When the reaction ring-C6* → chain-C6* on Ru(0001) (chain-C6: a chain of bare carbon atoms, ring-C6: a ring of bare carbon atoms) is calculated with optB88-vdW//rev-vdW-DF2 (remark: the same calculation in rev-vdW-DF2 missed its lab check), the activation energy (E$_{a}$) relative to the adsorbed reactant state is 0.79 eV. When the reaction Mo(CH3C(CH2)(CH3)N)((CH3)3CN)(N(CH3)2)2* → Mo((CH3)3CN)(N(CH3)2)2* + CH3C(CH2)(CH3)N* on Mo(110) is calculated with optB88-vdW//rev-vdW-DF2 (remark: the same calculation in rev-vdW-DF2 missed its lab check; only an estimate, as no saddle converged), the activation energy (E$_{a}$) relative to the adsorbed reactant state is 0.86 eV. When the reaction Rh(acac)(CO)2* → Rh(acac)(CO)* + CO* on Rh(111) precovered with 5.1 H per nm² (1.57 nm² cell, acac: acetylacetonate) is calculated with optB88-vdW//rev-vdW-DF2 (remark: the same calculation in rev-vdW-DF2 missed its lab check on clean surfaces' barriers), the activation energy (E$_{a}$) relative to the adsorbed reactant state is 0.29 eV, the apparent activation barrier, referenced to the gas-phase reactant is -2.92 eV and the ΔE$_{a}$,app (covered − clean), with gas-phase reference states is 0.10 eV. When the splitting of surface-bound SiH$_{3}$N(CH$_{3}$)$_{2}$ into adsorbed SiH$_{2}$N(CH$_{3}$)$_{2}$ and one hydrogen adatom on the silicon-terminated (112) face of tetragonal MoSi$_{2}$ precovered with 12.1 oxygen atoms per square nanometer (slab cell with a surface area of 1.24 nm²) is calculated with rev-vdW-DF2 (remark: this method missed its lab check on clean surfaces' barriers; the surface itself rearranges; the layer has a lower arrangement that the search missed; may include a further rebuilding of the surface), the activation energy (E$_{a}$) relative to the adsorbed reactant state is 1.42 eV.